Calculated properties

| Compound | Space group | System | Functional | Result |
|---|---|---|---|---|
| tetragonal Au-Cd compound Au3Cd4 | I4/mmm | - | LDA | density of states within about 0.2 eV of the Fermi level 0.323 states/eV per atom |
| Ru4IrNi | P3m1 | - | PBEsol | density of states within about 0.2 eV of the Fermi level 0.953 states/eV per atom |
| cubic Hg-Al compound Hg7Al | Fm-3m | - | r2SCAN | density of states within about 0.2 eV of the Fermi level 0.263 states/eV per atom |
| orthorhombic nickel palladium germanide Ni5PdGe3 | Amm2 | - | SCAN+rVV10 | density of states within about 0.2 eV of the Fermi level 0.279 states/eV per atom |
| monoclinic Ta-W-Co compound TaWCo2 | P21/m | - | PBEsol | density of states within about 0.2 eV of the Fermi level 0.865 states/eV per atom |
| Ba2IrAl | R3m | - | r2SCAN | density of states within about 0.2 eV of the Fermi level 0.994 states/eV per atom; mean Fermi velocity 2.452 10⁵ m/s |
| orthorhombic Sc-Ni compound Sc2Ni3 | Cmce | - | r2SCAN+rVV10 | density of states within about 0.2 eV of the Fermi level 0.671 states/eV per atom |
| Eu4MgIn3 | R-3m | on the lattice of Ca4MgIn3 | HSE06 | density of states within about 0.2 eV of the Fermi level 0.532 states/eV per atom; spin polarisation near the Fermi level -6.03 %; largest spin moment on one atom 6.995 μB |
| monoclinic Pd-In compound PdIn | C2/m | - | WC | density of states within about 0.2 eV of the Fermi level 0.370 states/eV per atom |
| K2ZrTaO6 | Fm-3m | +2.25% biaxial strain in the (001) plane, other dimensions held | HSEsol | density of states within about 0.2 eV of the Fermi level 0.452 states/eV per atom; energy relative to the unstrained cell 18.38 meV/atom; mean in-plane stress, positive in tension 9.175 GPa |
| MgSc2Fe | P4/mmm | +1% biaxial strain in the (001) plane | PBEsol | density of states within about 0.2 eV of the Fermi level 0.471 states/eV per atom; energy relative to the unstrained cell 1.763 meV/atom; mean in-plane stress, positive in tension 1.444 GPa |
| CuAg4Zn4 | I4/mmm | on the lattice of AuAg4Zn4 | HSE06 | density of states within about 0.2 eV of the Fermi level 0.261 states/eV per atom |